Within DFT-LDA, ordered Si₀.₅Ge₀.₂₅Sn₀.₂₅ in Cm, monoclinic is found to have a density of states within about 0.4 eV of the Fermi level of 0.125 states/eV per atom.
Within GGA-PBEsol, MnTaB₄ in P6₃mc, hexagonal (spins antiparallel between neighbouring (0001) planes) is found to have a density of states within about 0.4 eV of the Fermi level of 0.414 states/eV per atom, a largest spin moment on one atom of 1.177 μB and an energy relative to the ferromagnetic start of 8.00 meV per Mn atom.
Within rev-vdW-DF2, Mo₃NbTe₈ in P6̄m2, hexagonal (remark: doubtful) is found to have a density of states within about 0.4 eV of the Fermi level of 0.282 states/eV per atom.
Sn₃CuAu₂ in Cm, monoclinic (biaxial ε∥ = -3%, (010) plane) was studied in GGA-PBEsol, where its density of states within about 0.4 eV of the Fermi level equals 0.358 states/eV per atom, its energy relative to the unstrained cell equals 15.68 meV/atom and its mean in-plane stress, positive in tension equals -4.174 GPa.
Mo₂TiWTe₈ in Pmm2, orthorhombic was studied in optB88-vdW, where its density of states within about 0.4 eV of the Fermi level equals 0.439 states/eV per atom.
Ga₅In₅NiLa₂ in I4̄m2, tetragonal (biaxial ε∥ = -1.6%, (001) plane) was studied in WC, where its density of states within about 0.4 eV of the Fermi level equals 0.395 states/eV per atom.
Within GGA-PBE, WCoP in Pnma, orthorhombic (biaxial ε∥ = -2.4%, (001) plane) is found to have a density of states within about 0.4 eV of the Fermi level of 0.660 states/eV per atom, an energy relative to the unstrained cell of 21.62 meV/atom and a mean in-plane stress, positive in tension of -11.97 GPa.
HfWNb₂O₈ in C2/m, monoclinic was studied in r²SCAN, where its density of states within about 0.4 eV of the Fermi level equals 0.495 states/eV per atom.
Ru₃NbO₈ in Cmmm, orthorhombic (biaxial ε∥ = -2%, (100) plane) was studied in GGA-PBE, where its density of states within about 0.4 eV of the Fermi level equals 0.537 states/eV per atom and its mean in-plane stress, positive in tension equals -12.54 GPa.
Al₆Zn₃Nb₄Si₃ in Pmm2, orthorhombic (in the unit cell of Nb₄Zn₃Ga₆Si₃) was studied in GGA-PBEsol, where its density of states within about 0.4 eV of the Fermi level equals 0.275 states/eV per atom.
ordered Pd₂Ge₀.₅Si₀.₅ in P6̄, hexagonal was studied in GGA-PBE, where its density of states within about 0.4 eV of the Fermi level equals 0.229 states/eV per atom.
Within GGA-PBE, ZrTa2Nb3N6 in C2/m (remark: doubtful: the cell's symmetry or starting geometry may have kept it from a lower structure) is found to have a density of states within about 0.4 eV of the Fermi level of 0.427 states/eV per atom.
Within optB86b-vdW, NiNb₂Ti₅Si₈ in Pm, monoclinic (biaxial ε∥ = +2%, (001) plane) is found to have a density of states within about 0.4 eV of the Fermi level of 0.506 states/eV per atom.
Within GGA-PBEsol, LiFe6SnGe3 in R3m is found to have a density of states within about 0.4 eV of the Fermi level of 0.796 states/eV per atom and a largest spin moment on one atom of 1.720 μB.
Ir₃RuSi₈ in C2/m, monoclinic was studied in GGA-PBEsol, where its density of states within about 0.4 eV of the Fermi level equals 0.433 states/eV per atom.
Within r²SCAN, CoRhRu₂ in Pmm2, orthorhombic (under biaxial strain of +3% in the (001) plane, other dimensions fixed) is found to have a density of states within about 0.4 eV of the Fermi level of 1.105 states/eV per atom and a largest spin moment on one atom of 1.954 μB.
W₃HfC₂ in P6₃/mmc, hexagonal was studied in vdW-DF-cx, where its density of states within about 0.4 eV of the Fermi level equals 0.726 states/eV per atom.
Within r²SCAN, TiZrHfN₃ in P3̄m1, trigonal (ordered, space group P3̄m1, 0% unlike pairs) is found to have a density of states within about 0.4 eV of the Fermi level of 0.325 states/eV per atom.
Zr₇WN₈ in P3̄m1, trigonal was studied in MS2, where its density of states within about 0.4 eV of the Fermi level equals 0.437 states/eV per atom.
copper monoxide (CuO) in P4/nmm, tetragonal was studied in DFT-LDA, where its density of states within about 0.4 eV of the Fermi level equals 0.463 states/eV per atom.
Within r²SCAN, diruthenium phosphide (Ru₂P) in Pnma, orthorhombic (biaxial ε∥ = +1%, (001) plane) is found to have a density of states within about 0.4 eV of the Fermi level of 0.871 states/eV per atom.
Within r²SCAN, ordered Hf₀.₅Zr₀.₅N in P6̄m2, hexagonal (biaxial ε∥ = -1.5%, (0001) plane) is found to have a density of states within about 0.4 eV of the Fermi level of 0.263 states/eV per atom.
Within GGA-PBEsol, CrTa₅C₃Si₃ in Cm, monoclinic is found to have a density of states within about 0.4 eV of the Fermi level of 0.431 states/eV per atom.
PbSn₃Ge₄Si₄ in Cm, monoclinic (under uniaxial strain of +0.5% in the [010] direction) was studied in GGA-PBEsol, where its density of states within about 0.4 eV of the Fermi level equals 0.067 states/eV per atom, its energy relative to the unstrained cell equals 0.166 meV/atom and its uniaxial stress, positive in tension equals 0.474 GPa.